Crystal & Method & Remark & Calculated first layer's gap [eV] \\
\hline
In$_{0.5}$Ga$_{0.5}$P$_{0.125}$Sb$_{0.875}$–CdSSe (Se fraction 0.3125) heterointerface, coherently strained to (110)-oriented InAs & HSE06 with spin–orbit coupling & the hole barrier from the first layer into the second missed its lab check & 0.361 \\
In0.4375Ga0.5625Sb/Al0.9375Ga0.0625Sb on Al0.75Ga0.25Sb(110) & HSE06 with spin–orbit coupling & - & 0.341 \\